DFT results

Formula & Space group & Functional & Computed bandgap [eV] & measured \\
\hline
PbCO3 & P213 & r²SCAN & 3.9 & PbCO3 (Pnma): band gap 4.4 eV \\
β-KSiH3 & - & r²SCAN & 2.7 & - \\
CClF3 & Cmc21 & HSE & 8.4 & - \\
CuTaTe3 & Pnma, #62 & HSE & 0.0 & - \\